DFT results

low-k organosilicate glass (SiCOH) with a 1:1 CH3:Si ratio (Si22C22O33H66 supercell), reaction Si-CH3 + H2O → Si-OH + CH4 of one molecule with one Si-CH3 bond, at one 1.84 Å bond picked for a low transition state, with the attacked Si bonded to 3 O and 1 C, and the leaving C to 3 H and 1 Si at angles of 111°, 111° and 112° to the bond; rev-vdW-DF2 on r2SCAN+rVV10 geometries (remark: barely checked against measurements; the glass is a bond-switching model; probably about 0.2 eV too low, to judge by coupled cluster on molecules); transition state energy ETS (referenced to the free gas and pristine glass): 1.46 eV; transition-state energy above the molecule's lowest state beside the bond: 1.83 eV